We ran r2SCAN+rVV10 on the etch step (*Ge)3GeF + NH3(g) → (*Ge)3Ge(NH2) + HF(g) (NH3 replacing F) on Ge(111) terminated with one F per outermost Ge atom (1.25 nm² supercell) and found that its length of the newly formed Ge-N bond in the product is 1.82 angstrom.